## LiMnAsO5 in P-1, No. 2, neutral point defect V_Li, 32-atom cell, from the pure elements
WC results
remark: doubtful: it includes the strain energy of another functional's geometry
formation energy: 4.7 eV

## (10-10) Co5Pd surface in P-3m1, No. 164, 8.8 Å film
DFT (r2SCAN) results
net magnetic moment: 1.6 μB/atom

## Mg3Zn4CdS2Se2Te4 in P1, No. 1
MN15 results
remark: doubtful: it includes the strain energy of another functional's geometry
energy of mixing from Zn2Cd2SSeTe2 and Mg2Zn2SSeTe2 in the P-4 structure: -1.034 meV/atom

## MgZrIn6 in P4/mmm, No. 123
hybrid DFT (HSE06) results
density of states within about 0.4 eV of the Fermi level: 0.388 states/eV per atom